1. Y₃Cu₂Zn₄ (C2/m), (0 0 1) surface, 7.6-Å-thick slab: HSE03 work function 3.6 eV
2. SrCaAg3 (Cmcm): v2-sregTM density of states within about 0.2 eV of the Fermi level 0.469 states/eV per atom
3. Y₈CuTe₄Se₃ (R-3m): r²SCAN+SOC density of states within about 0.4 eV of the Fermi level 0.441 states/eV per atom
4. Zn₂AlInN₂O₂ (Pc): DFT (LDA) volume 12 Å³/atom
5. Sr₂Au₆Ge₃ (P31m), neutral gold monovacancy (3-fold site), 33-atom supercell, elemental reference states: DFT (PBEsol) (remark: doubtful: a label or description may not fit the structure that was computed) formation energy 1.2 eV
6. NbW₂MoS₈ (Pmm2), neutral niobium self-interstitial, supercell of 24 atoms: DFT (LDA) (remark: doubtful: the cells may differ in a second way, such as a distortion that only some of them made, so their differences needn't come from the stated change) density of states within about 0.4 eV of the Fermi level 0.271 states/eV per atom
7. BaPdPb₃ (Fmm2): DFT (PBEsol) volume 29 Å³/atom
8. Hf₄CuP (P4/mcc): DFT (r2SCAN) formation energy -0.6 eV/atom